First-principles data

According to B3LYP-D4/C-PCM with no outer waters, Co(C$_{3}$H$_{4}$N$_{2}$)$_{2}$(OH)(H$_{2}$O)$_{2}$⁺ (aq) (trigonal bipyramidal, quartet, ligand bound by 2 ring N, protonated at ring N ×2; ligand, in any protonation state: imidazole) has a highest harmonic wavenumber of 3843 cm-1.
According to B3LYP-D4/C-PCM with no outer waters, Pd(SO$_{4}$)(OH)(H$_{2}$O)$_{2}$⁻ (aq) (square planar, singlet, ligand bound by 1 sulfuryl O; ligand, in any protonation state: sulfate) has a highest harmonic wavenumber of 3790 cm-1.
According to B3LYP-D4/C-PCM with no outer waters, the aqueous [WF$_{3}$(OH)$_{3}$]²⁻ ion (octahedral, S = 1) has a highest harmonic wavenumber of 3761 cm-1.
According to B3LYP-D4/C-PCM with no outer waters, aqueous [Ru(HO2)2(H2O)4]²⁺ (octahedral, triplet, ligand bound by 2 O, protonated at O ×2; ligand, in any protonation state: peroxide) (remark: a ligand is largely a radical, so the oxidation state is only formal) has a highest harmonic wavenumber of 3787 cm-1.
At the B3LYP-D4/C-PCM with no outer waters level, aqueous-phase [La(C$_{3}$H$_{3}$O$_{4}$)(H$_{2}$O)$_{8}$]2+ (tricapped trigonal prismatic, singlet, ligand bound by 1 carboxyl O, protonated at carboxyl O; ligand, in any protonation state: malonate) shows a highest harmonic wavenumber of 3839 cm-1.
At the B3LYP-D4/C-PCM with no outer waters level, aqueous-phase [Ni(C$_{2}$H$_{8}$N$_{2}$)$_{3}$]2+ (octahedral, triplet, ligand bound by 6 amine N; ligand, in any protonation state: ethylenediamine) shows a highest harmonic wavenumber of 3559 cm-1.
According to B3LYP-D4/C-PCM with no outer waters, aqueous [Pb(SO4)(OH)(H2O)]⁻ (distorted trigonal pyramidal, singlet, ligand bound by 1 sulfuryl O; ligand, in any protonation state: sulfate) has a highest harmonic wavenumber of 3792 cm-1.
According to B3LYP-D4/C-PCM with no outer waters, aqueous [NbO(C2H3O2)(OH)2(H2O)2] (distorted octahedral, singlet, ligand bound by 1 carboxyl O; ligand, in any protonation state: acetate) has a highest harmonic wavenumber of 3831 cm-1.
At the B3LYP-D4/C-PCM with no outer waters level, [Cu(NH$_{3}$)$_{5}$(H$_{2}$O)]³⁺(aq) (octahedral, S = 1) shows a highest harmonic wavenumber of 3795 cm-1.
At the B3LYP-D4/C-PCM with no outer waters level, aqueous [GeF(OH)2]⁻ (trigonal pyramidal, singlet) shows a highest harmonic wavenumber of 3795 cm-1.
At the B3LYP-D4/C-PCM with no outer waters level, Pd(C$_{3}$H$_{2}$O$_{4}$)(OH)(H$_{2}$O)⁻ (aq) (square planar, singlet, ligand bound by 2 carboxyl O; ligand, in any protonation state: malonate) shows a highest harmonic wavenumber of 3795 cm-1.
According to B3LYP-D4/C-PCM with no outer waters, Cu(C$_{5}$HF$_{6}$O$_{2}$)(H$_{2}$O)$_{4}$⁺ (aq) (octahedral, doublet, ligand bound by 2 carbonyl O; ligand, in any protonation state: hexafluoroacetylacetonate) has a highest harmonic wavenumber of 3842 cm-1.
At the B3LYP-D4/C-PCM with no outer waters level, [Ag(C$_{10}$H$_{12}$N$_{2}$O$_{8}$)(H$_{2}$O)]³⁻ in aqueous solution (roughly trigonal bipyramidal, singlet, ligand bound by 2 amine N and 2 carboxyl O; ligand, in any protonation state: ethylenediaminetetraacetate) shows a highest harmonic wavenumber of 3313 cm-1.
According to B3LYP-D4/C-PCM with no outer waters, [Ir(C$_{2}$H$_{8}$N$_{2}$)(H$_{2}$O)$_{4}$]³⁺(aq) (octahedral, singlet, ligand bound by 2 amine N; ligand, in any protonation state: ethylenediamine) has a highest harmonic wavenumber of 3775 cm-1.
According to B3LYP-D4/C-PCM with no outer waters, Sb(C$_{4}$H$_{4}$O$_{6}$)(OH)$_{4}$⁻ (aq) (octahedral, singlet, ligand bound by 1 alcohol O and 1 carboxyl O, protonated at alcohol O and carboxyl O; ligand, in any protonation state: L-tartrate) has a highest harmonic wavenumber of 3768 cm-1.
According to B3LYP-D4/C-PCM with no outer waters, Sn(C$_{3}$H$_{2}$O$_{4}$)(OH)⁻ (aq) (distorted trigonal pyramidal, singlet, ligand bound by 2 carboxyl O; ligand, in any protonation state: malonate) has a highest harmonic wavenumber of 3789 cm-1.
According to B3LYP-D4/C-PCM with no outer waters, [Ce(C$_{2}$H$_{4}$NO$_{2}$)$_{3}$(H$_{2}$O)$_{3}$] dissolved in water (tricapped trigonal prismatic, doublet, ligand bound by 3 amine N and 3 carboxyl O; ligand, in any protonation state: glycinate) has a highest harmonic wavenumber of 3844 cm-1.